Calculated properties

Within r²SCAN, the (101) face of intermetallic Pd5Cu4 (No. 139) (t_film = 6.7 Å) is found to have a mean distance to the nearest neighbour of 2.526 Å, a distance between the film's outermost nuclei of 5.270 Å and a shortest distance between two atoms of 2.498 Å.

A V_{Ge}⁰ center in Sc3Ir3Ge2Si (No. 157) (27-atom host supercell) was studied in optB88-vdW, where its density of states within about 0.4 eV of the Fermi level equals 0.481 states/eV per atom.

A Ru_{As}⁰ center in RuAsP (No. 10) (24-atom host supercell) was studied in r²SCAN, where its mean outward shift of the defect site's first shell of neighbours equals 0.003 Å and its largest shift of a host atom equals 0.126 Å.

The (11-20) surface of CoNi4Cu3 (P3m1) (3.7 Å film) was studied in HSE, where its theoretical band gap equals 0.0 eV.

The (110) face of intermetallic Ni3ZnAl2 (No. 123) (t_film = 8.1 Å) was studied in r²SCAN, where its surface energy equals 1.7 J/m².

2H-ScCuO2 (No. 194) was studied in M05, where its theoretical widest gap near the Fermi level equals 4.667 eV and its theoretical gap between filled and empty levels equals 4.667 eV. Measurements on ScCuO2 (phase not stated) find an optical gap of 3.3 eV.

Within HSE, a Se_{S} center (site 1 of 3) in Ag3AsS4 (No. 31) (1/16 substitution) is found to have a theoretical widest gap near the Fermi level of 1.524 eV and a theoretical gap between filled and empty levels of 1.524 eV.

Within PBEsol+DMFT, Nb substituting for Ta in K2TaRuO6 (Fm-3m) (1 in 4) (remark: not the ground state) is found to have a largest lasting moment of a d shell in the paramagnet of 2.227 μB and a largest instantaneous moment of a d shell of 2.577 μB.

Ru substituting for V in zircon-type LuVO4 (I41/amd) (1 in 6) was studied in r2SCAN+D3(BJ), where its substitution energy equals 7.5 eV.

Within GGA-PBEsol, GdBiSO2 (No. 8) is found to have a largest spin moment on one atom of 6.770 μB.

The (010) surface of SrTlO2Br (P21/m) (6.5 Å film) was studied in HSE, where its theoretical band gap equals 3.5 eV.

A Sc_{Pd} center (site 1 of 2) in D022 NbPd3 (No. 139) (1/27 substitution) was studied in r²SCAN, where its density of states within about 0.4 eV of the Fermi level equals 0.537 states/eV per atom.